{"compound": "one HCl molecule on free-standing monolayer h-BN, 13-atom hole (three rings about one B), 9 rim atoms each with one H", "method": "HSE06-D3(BJ) on r²SCAN+rVV10 geometries", "remark": "r2SCAN+rVV10 missed its lab check on the few such cases measured", "adsorption energy E_ads in the physisorbed state (negative when bound) [eV]": -0.288}
{"compound": "P adatoms on the stepped Ru(10-15) surface", "system": "1.0 P atoms per nm², energetically preferred site", "method": "r²SCAN+rVV10 on rescaled rev-vdW-DF2 geometries", "remark": "the same calculation in rev-vdW-DF2 missed its lab check on pure metals", "Ead of P with μ_P = E(PH3) − (3/2) E(H2) (gas-phase molecules, negative if exothermic) [eV]": -3.09}